Calculated properties

Within rev-vdW-DF2, the reaction AlCl2* → AlCl* + Cl* on Al-terminated γ-TiAl(110) (remark: this method missed its lab check) is found to have a barrier height from the adsorbed reactant to the transition state of 0.32 eV.
the reaction cyclo[C(CHCH3)CHCHCHCHCH]* → cyclo[C(CHCH2)CHCHCHCHCH]* + H* on Ru(0001) precovered with 2.0 CN per nm² (1.02 nm² surface supercell) was studied in RPBE//rev-vdW-DF2, where its barrier height from the adsorbed reactant to the transition state equals 0.84 eV, its activation energy of the reverse reaction from the separately adsorbed products equals 0.93 eV and its TS energy shift, covered minus clean surface, gas-referenced equals -0.02 eV.
dissociation of adsorbed SiBr2I into SiBrI* and Br* on Si-terminated t-WSi2(112) (tetragonal) was studied in r2SCAN+rVV10//rev-vdW-DF2 (remark: the same calculation in rev-vdW-DF2 missed its lab check; the saddle is mainly another motion than the bond's breaking), where its barrier height from the adsorbed reactant to the transition state equals 0.09 eV.
hydrogen transfer from adsorbed Si3H8 to the Si-terminated (10-11) surface of hexagonal MoSi2 to form adsorbed SiH3SiHSiH3 was studied in optB88-vdW//rev-vdW-DF2 (remark: the same calculation in rev-vdW-DF2 missed its lab check; the saddle is mainly another motion than the bond's breaking), where its barrier height from the adsorbed reactant to the transition state equals 0.22 eV and its transition-state energy referenced to the vapour-phase reactant equals -0.41 eV.
SiCl3I* → SiCl3* + I* on Ni/Si-terminated NiSi(111) was studied in r2SCAN+rVV10//rev-vdW-DF2 (remark: the same calculation in rev-vdW-DF2 missed its lab check), where its barrier height from the adsorbed reactant to the transition state equals 0.47 eV and its transition-state energy referenced to the vapour-phase reactant equals -0.14 eV.
Within r2SCAN+rVV10//rev-vdW-DF2, the reaction Ti(CH3CH(CH3)O)2(NH3)* → Ti(CH3CH(CH3)O)2(NH2)* + H* on N/Ti-terminated TiN(100) (remark: the same calculation in rev-vdW-DF2 missed its lab check; the barrier may be too low, as DFT didn't follow the whole path) is found to have a barrier height from the adsorbed reactant to the transition state of 0.42 eV.
Within optB88-vdW//rev-vdW-DF2, CHNH2* → NH2* + CH* on TiSi(210) (Si-term., b < c < a) (remark: the same calculation in rev-vdW-DF2 missed its lab check) is found to have a barrier height from the adsorbed reactant to the transition state of 1.03 eV.
AlBrCl3* → AlBrCl2* + Cl* on Al/Sc-terminated Al3Sc(111) was studied in r2SCAN+rVV10//rev-vdW-DF2 (remark: the same calculation in rev-vdW-DF2 missed its lab check), where its barrier height from the adsorbed reactant to the transition state equals 0.31 eV.
Within RPBE//rev-vdW-DF2, the reaction SiHF3* → SiHF2* + F* on Si-terminated C49-TiSi2(021) (axes a < c < b) is found to have a barrier height from the adsorbed reactant to the transition state of 0.88 eV and a transition-state energy referenced to the vapour-phase reactant of 0.93 eV.
Within r2SCAN+rVV10//rev-vdW-DF2, CH* → C* + H* on the Al-terminated (100) surface of RuAl (remark: the same calculation in rev-vdW-DF2 missed its lab check; the barrier may be too low, as DFT didn't follow the whole path) is found to have a barrier height from the adsorbed reactant to the transition state of 1.45 eV.
Within optB88-vdW//rev-vdW-DF2, bond cleavage in MoO(OH)Cl2* yielding MoO2Cl2* and H* on the Mo/N-terminated (001) facet of β-phase Mo2N (remark: the same calculation in rev-vdW-DF2 missed its lab check) is found to have a barrier height from the adsorbed reactant to the transition state of 1.07 eV.
the reaction SiHOC(CF3)(CHC(CF3)(O))* → SiOC(CF3)(CHC(CF3)(O))* + H* on Ir(111) was studied in optB88-vdW//rev-vdW-DF2 (remark: the same calculation in rev-vdW-DF2 missed its lab check), where its barrier height from the adsorbed reactant to the transition state equals 0.41 eV.
Within RPBE//rev-vdW-DF2, scission of SiF3I* into SiF3* and I* on the (011) face of PtSi terminated by Si (axes b < a < c) (remark: the reactant is unbound in this method, so this means little) is found to have a barrier height from the adsorbed reactant to the transition state of 0.50 eV.
Within r2SCAN+rVV10//rev-vdW-DF2, Mo(CH2CHCH2)(ads) → Mo(CH2CHCH)(ads) + H(ads) on the Mo(110) surface (remark: the same calculation in rev-vdW-DF2 missed its lab check) is found to have a barrier height from the adsorbed reactant to the transition state of 0.89 eV.
Within RPBE//rev-vdW-DF2, the reaction CHC* → C2* + H* on Si-terminated ZrSi2(021) (axes c < a < b) is found to have a barrier height from the adsorbed reactant to the transition state of 1.32 eV.
dissociation of adsorbed CoH(PF3)3 into Co(PF3)3* and H* on Si-terminated CoSi2(111) was studied in rev-vdW-DF2 (remark: this method missed its lab check), where its barrier height from the adsorbed reactant to the transition state equals 0.36 eV.
Within RPBE//rev-vdW-DF2, CH3N(CH)NH2(ads) → CH3NCH(ads) + NH2(ads) on Rh(111) is found to have a barrier height from the adsorbed reactant to the transition state of 0.21 eV.
Within optB88-vdW//rev-vdW-DF2, CH3NH2* → CH3* + NH2* on Si-terminated NbSi2(10-12) (remark: the same calculation in rev-vdW-DF2 missed its lab check; the surface itself rearranges) is found to have a barrier height from the adsorbed reactant to the transition state of 1.64 eV.
dissociation of adsorbed TaBr4 into TaBr3* and Br* on Al-terminated Al3Ta(110) was studied in rev-vdW-DF2 (remark: this method missed its lab check), where its barrier height from the adsorbed reactant to the transition state equals 0.35 eV.
CH3N(CH2)CHCN(CH3)CH3(ads) → CH3N(CH)CHCN(CH3)CH3(ads) + H(ads) on the Co(0001) surface was studied in rev-vdW-DF2 (remark: this method missed its lab check), where its barrier height from the adsorbed reactant to the transition state equals 0.51 eV.
Within RPBE//rev-vdW-DF2, the reaction Ni(Me-amd)2* → Ni(CH3NC(CH2)NCH3)(Me-amd)* + H* on Si-terminated NiSi2(111) (Me-amd: N,N'-dimethylacetamidinate) is found to have a barrier height from the adsorbed reactant to the transition state of 1.21 eV and a transition-state energy referenced to the vapour-phase reactant of -0.65 eV.
the reaction Ni(CO)4* → Ni(CO)3* + CO* on Al/Ni-terminated NiAl(110) precovered with 4.3 C2H5 per nm² (0.94 nm² surface supercell) was studied in r2SCAN+rVV10//rev-vdW-DF2 (remark: the same calculation in rev-vdW-DF2 missed its lab check on clean surfaces' barriers; the layer rearranges into a higher form than its reference, and a lower one may exist), where its barrier height from the adsorbed reactant to the transition state equals 0.33 eV and its transition-state energy referenced to the vapour-phase reactant equals -0.25 eV.
Within RPBE//rev-vdW-DF2, H loss from cyclo[CH2CH2CH2CHCH]* to the surface, giving cyclo[CH2CH2CHCHCH]* + H*, on Cu(111) (remark: the reactant is unbound in this method, so this means little) is found to have a barrier height from the adsorbed reactant to the transition state of 1.43 eV.
dissociation of adsorbed CC(O)CC(CF2)O into CCCC(CF2)O* and O* on Al-terminated θ-CuAl2(001) was studied in r2SCAN+rVV10//rev-vdW-DF2 (remark: the same calculation in rev-vdW-DF2 missed its lab check; the surface itself rearranges; only an estimate, as no saddle converged), where its barrier height from the adsorbed reactant to the transition state equals 0.66 eV.